Calculated properties

Compound; Symmetry; System; Functional; Remark; Result
Heusler-type Mn₃Si; -; rhodium atom occupying a silicon lattice site (Rh_{Si}), sublattice concentration 1/8; r2SCAN; -; "density of states within about 0.4 eV of the Fermi level 0.593 states/eV per atom; spin polarisation near the Fermi level 39.82 %; net spin moment of the cell 55.12 μB; largest spin moment on one atom 3.263 μB"
Cl2 I4 Rb2 Th1; C2/m; neutral oxygen interstitial defect (Oᵢ), 36-atom supercell, elemental reference states; r2SCAN; -; defect formation energy -0.83 eV
CsCuCdSeS; C2/m; -; PBEsol; doubtful: the cell and its end members may not have kept one structure; energy of mixing from CsCuCdSe2 and CsCuCdS2 in the Cmme structure 2.991 meV/atom
Cd1 Ga1 In1 O4; Cm; fluorine atom occupying an oxygen lattice site (F_{O}) (next to 2 Cd, 1 Ga and 1 In), sublattice concentration 1/16; HSE06; -; "theoretical widest gap near the Fermi level 1.506 eV; theoretical gap between filled and empty levels 0.000 eV"
Se4 Ti5; I4/m; indium atom occupying a titanium lattice site (In_{Ti}) (12-fold site), sublattice concentration 1/15; optB88-vdW; doubtful: it includes the strain energy of another functional's geometry; substitution energy 2.02 eV
La1 Mg5 Y2(100) surface; I4/mmm; slab thickness = 13.2 Å; HSE06; doubtful: it includes the strain energy of another functional's geometry; surface energy 0.97 J/m²
Ca2 Co2 Cu1 O5; Amm2; -; PBEsol; -; net moment 0.34 μB per atom
ordered Mg₀.₈₇₅Zn₀.₁₂₅; P-6m2; -; MS2; doubtful; density of states within about 0.4 eV of the Fermi level 0.318 states/eV per atom
Pb6 Se1 Te5; Pmmm; neutral tellurium vacancy (V_{Te}) (site 3 of 3), 24-atom supercell, elemental reference states; BEEF-vdW; doubtful: it includes the strain energy of another functional's geometry; defect formation energy 1.97 eV
Au1 Mg3 Pd1(001) surface; Cmcm; slab thickness = 9.4 Å; HSE06; doubtful: it includes the strain energy of another functional's geometry; surface energy 0.96 J/m²
Co3 Cu2 Ni1 W2; C2; -; PBEsol; -; "density of states within about 0.4 eV of the Fermi level 0.606 states/eV per atom; energy of mixing from W2Co3Ni3 and W2Co3Cu3 in the R32 structure -8.649 meV/atom"
Pb8 S3 Se1 Te4; R-3m; neutral selenium-on-lead antisite (Se_{Pb}) (next to 3 S and 3 Te), 32-atom supercell, elemental reference states; LDA; doubtful: it includes the strain energy of another functional's geometry; defect formation energy 1.96 eV
Se4 V1 Zr1; P2/m; nanosheet, 1L nanosheet; r2SCAN+D3(BJ); -; energy of formation -1.05 eV per atom
ordered Si₀.₅Ge₀.₂₅Sn₀.₂₅(100) surface; Ama2; 6.0-Å-thick slab passivated with hydrogen; LDA; -; ionization potential 4.69 eV
Ru2CoNi; P-6m2; -; PBEsol; -; "elastic constant C12 213.4 GPa; elastic constant C13 174.7 GPa; elastic constant C33 511.6 GPa; elastic constant C44 110.9 GPa; largest spin moment on one atom 0.963 μB; Poisson's ratio (Hill average) 0.305"
Ga1 La2 Se4 Y3; Cm; -; PBEsol; -; "density 6.110 g/cm³; mean distance to the nearest neighbour 2.881 Å; lattice constant a 13.12 Å; lattice constant b 5.864 Å; lattice constant c 9.285 Å; β of the conventional cell 134.9 °"
Al3 Cu1 Si2 Y3(10-10) surface; P-62m; slab thickness = 5.9 Å; PBEsol; -; surface energy 1.40 J/m²
MgHf5Ir6; Immm; -; HSE06; doubtful: it includes the strain energy of another functional's geometry; energy of formation -1.01 eV per atom
Br1 I2 Na3(010) surface; Immm; slab thickness = 9.4 Å; PBEsol; -; ionization potential 5.78 eV
Hg1 Pd1(001) surface; P2₁3; slab thickness = 13.0 Å; v2-sregTM; -; work function 4.47 eV
Fe3 O12 Sc4 V1; P-1; -; GAM; doubtful: it includes the strain energy of another functional's geometry; energy of mixing from ScVO3 and ScFeO3 in the Pnma structure -10.44 meV/atom
Mo1 Ta4 V1; -; slab model of the (110) surface, ca. 9 Å thick, outermost vanadium exchanged for chromium; HSE06; -; theoretical band gap 0.00 eV
Mo5 Nb1(010) surface; C2/m; slab thickness = 4.5 Å; HSE03; -; theoretical band gap 0.00 eV
B2 Ba1 Ge1 O6; R-3; -; r2SCAN+D3(BJ); -; "mean electronic relative permittivity 3.102; long-wavelength refractive index (mean over directions) 1.761"
Al2 Ga5 P3 Sb4; Cm; germanium atom occupying a gallium lattice site (Ge_{Ga}) (site 3 of 5), sublattice concentration 1/15; PBEsol; doubtful; "net spin moment of the cell 0.263 μB; largest spin moment on one atom 0.030 μB"
Mg1 S4 Y8(101) surface; I4/m; slab thickness = 3.7 Å; r2SCAN; -; work function 3.13 eV
As1 La6 Sb2 Te3; P-1; neutral arsenic-on-antimony antisite (As_{Sb}), 36-atom supercell, elemental reference states; HSE06; doubtful: it includes the strain energy of another functional's geometry; defect formation energy -0.59 eV
KCdBi; P4/nmm; -; r2SCAN; doubtful: differences from other cells or methods may come from unequal k-meshes, smearings or other settings; "shear modulus (Hill average) 10.87 GPa; Young's modulus (Hill average) 27.99 GPa; elastic constant C11 44.68 GPa; elastic constant C12 12.75 GPa; elastic constant C44 7.75 GPa"
Ca1 Ga1 Si1 Zn2; I-4m2; gold atom occupying a gallium lattice site (Au_{Ga}), sublattice concentration 1/5; AM05; doubtful: it includes the strain energy of another functional's geometry; substitution energy -0.20 eV
ordered K₀.₂₅Na₁.₇₅O; P3m1; -; optB86b-vdW; doubtful: it includes the strain energy of another functional's geometry; energy of mixing from Na2O and K2O in the P-3m1 structure -5.127 meV/atom
Mg2Ga; P-62m; Cd substituting for Mg (next to 6 Ga and 6 Mg), 1 in 24; PET-OMAD-S (machine-learned potential); -; substitution energy -0.09 eV
Ga5 N1 P4; Imm2; -; PBEsol; doubtful: the gap is so narrow that the bands may be inverted; mean electron mass 0.09 electron masses